PBE+D3(BJ) gives a sheet of In3GaTeSe3 (Cm) (2 layers) a cleavage energy of 0.31 J/m2. rev-vdW-DF2 gives a 2D sheet of SnGeSSe (No. 26) (layer count 2) a cleavage energy of 0.54 J/m2. MACE-MPA-0+D3(BJ) (machine-learned potential) predicts that a 2D sheet of tin(IV) fluoride (No. 139) (layer count 2) has a cleavage energy of 0.19 J/m2. PBE+D3(BJ) gives a sheet of ZrSnS4 (P2/m) (2 layers) a cleavage energy of 0.37 J/m2. PBE+D3(BJ) gives a 2D sheet of BiSbSeTe2 (No. 11) (layer count 2) a cleavage energy of 0.43 J/m2. DFT-LDA gives a 2D sheet of WSSe (No. 160) (layer count 2) a cleavage energy of 0.24 J/m2. PBE+D3(BJ) predicts that a 2D sheet of gamma-gallium selenide (layer count 3) has a cleavage energy of 0.31 J/m2. r2SCAN+rVV10 gives a 2D sheet of CdI2-type tin diselenide (layer count 4) a cleavage energy of 0.28 J/m2.